First-principles data

1. CdKSeF (space group P6_3mc): r²SCAN+rVV10 ΔE(VB1–VB2) 0.00 eV
2. Sr3Al2ZrO8 (space group P-3m1): DFT-r2SCAN ΔE(VB1–VB2) 0.00 eV
3. C12H14N6Ni (space group P-1): r²SCAN+rVV10 ΔE(VB1–VB2) 0.67 eV
4. C30H22N4O8 (space group P-1): r²SCAN+rVV10 ΔE(VB1–VB2) 0.10 eV
5. C14H15NO5 (space group P1): r²SCAN+rVV10 ΔE(VB1–VB2) 0.58 eV
6. HfCs2Br4Cl2 (space group C2/m): r²SCAN+rVV10 ΔE(VB1–VB2) 0.10 eV
7. BiBa4AsBr2 (space group P2/m): r²SCAN+rVV10 ΔE(VB1–VB2) 0.18 eV
8. Sc2Si9B36C (space group Cm): DFT-r2SCAN ΔE(VB1–VB2) 0.31 eV